Calculated properties

Calculations on Zr₂Ti₆Tc in P3̄1m with r²SCAN yield a volume of 18.3 Å³ per atom.
Calculations on MnTiO4 in I41md with r2SCAN+U yield a volume of 9.9 Å³ per atom.